First-principles data

[r2SCAN] Ga2GeO5 (Cmcm): incompressibility = 208 GPa
[r2SCAN+rVV10] Bi2Ca4O (I4/mmm): E_form = -1.76 eV/atom